First-principles data

hexagonal La2O3 (P-3m1), N on O's site next to Zr on La's site, charge +1, spin 1/2, on the O site with 6 La at a mean 2.73 Å, about C1 symmetry, nucleus: Zr with 5 O at 2.05 to 2.22 Å and 1 N at 2.34 Å, part of the defect, 2.34 Å from the atom with the most spin
functional: PBEsol on HSE06 geometries
remark: this charge is never the stable one; the isotropic part is numerically unsure by about 3 MHz; the isotropic part lacks core polarization
isotropic ⁹¹Zr HFCC: 7.84 MHz

Si-N bond-breaking reaction in wet etching of silicon nitride by aqueous H3PO4 plus H3O⁺ (cluster model Si(NH2)2F-NHSiH3), 3 further explicit waters, etchant at 1 mol/L, its parts already together, associative path
functional: r²SCAN-D4/SMD//B3LYP-D4
remark: this method missed its lab check
ΔGRC relative to isolated reactants (T = 25 °C): -12.4 kJ mol⁻¹
ΔG for forming the first intermediate, an adduct, from the separate reactants at 25 °C: -41.6 kJ mol⁻¹
relative Gibbs energy of TS2 (3 H transfers, 25 °C, separated reactants = 0): -46.6 kJ mol⁻¹
Gibbs free energy of the second intermediate (adduct) relative to the separated reactants at 25 °C: -78.3 kJ mol⁻¹
ΔG‡ for Si-O bond formation via TS3 measured from the separated reactants at 25 °C: -29.3 kJ mol⁻¹
relative Gibbs energy of intermediate 3 (adduct, 25 °C, separated reactants = 0): -79.3 kJ mol⁻¹

a single Al adatom on bare TaC(100)
functional: transition-state theory on RPBE with r²SCAN+rVV10's prefactor
remark: the same calculation in r2SCAN+rVV10 missed its lab check on barriers
adatom hop rate per path along the easy diffusion direction at 25 °C: 1.3e+06 s⁻¹
adatom hop rate per path along the easy diffusion direction at 100 °C: 2.5e+07 s⁻¹
adatom hop rate per path along the easy diffusion direction at 250 °C: 6.9e+08 s⁻¹
adatom hop rate per path along the easy diffusion direction at 400 °C: 4.3e+09 s⁻¹

hexagonal Ti5Si3 (P63/mcm, #193), vanadium diffusing by the vacancy mechanism, on Ti's site, paired with a vacancy of Ti, rich limits set by the pure elements or spontaneous vacancies, ignoring other compounds
functional: r2SCAN meta-GGA
remark: this method missed its lab check; diffusion in real samples may be far faster
Q with thermal equilibrium vacancies (Ti-rich limit): 6.02 eV
Q with thermal equilibrium vacancies (Si-rich limit): 4.71 eV

B3 AlP, point defect Ag_Al
functional: DD-RSH-CAM
remark: less sure for a partly filled d or f shell
(+1/0) thermodynamic transition level above the valence band edge: 0.39 eV
donor ionization energy (+1/0): 2.10 eV
acceptor ionization energy (0/-1): 1.02 eV
(0/-1) thermodynamic transition level below the conduction band edge: 1.47 eV
(-1/-2) thermodynamic transition level above the valence band edge: 1.50 eV
(-1/-2) thermodynamic transition level below the conduction band edge: 0.99 eV

cubic Y2O3 (Ia-3, #206), N_O–Ca_Y center, in its lowest form at each charge
functional: HSE06 hybrid DFT
remark: not checked against measurements
(+2/+1) thermodynamic transition level above the valence band edge: 2.05 eV
pressure coefficient of the energy separation from the VBM up to the (+2/+1) level: -28 meV/GPa
pressure dependence of the (+2/+1) level depth below EC, d(EC − ET)/dP: 57 meV/GPa

β-Ga2O3 (C2/m), Cl on O's site next to N on O's site, charge +1, spin 1/2, on the O site with 3 Ga at a mean 1.91 Å and the O site with 3 Ga at a mean 1.87 Å, about C1 symmetry, nucleus: Ga with 3 O at 1.83 to 1.86 Å and 1 N at 1.89 Å, 1.89 Å from the atom with the most spin
functional: r²SCAN on HSE06 geometries
remark: the isotropic part lacks core polarization; in a test radical the isotropic part was over 25% off the all-electron value
A_iso(⁶⁹Ga): -126 MHz
⁶⁹Ga anisotropic hyperfine parameter b (A∥ = a + 2b): 3.09 MHz

Y-for-Ta substitution in amorphous Ir45Ta55, mean over sites
functional: r2SCAN meta-GGA
remark: a learned potential made the glass
Bader charge on the Y atom: 1.38 e
atoms-in-molecules (AIM) volume of Y: 13.0 Å3
μ(Y): 0 Bohr magnetons
d_min(Y–X), X = any neighbouring atom: 2.70 Å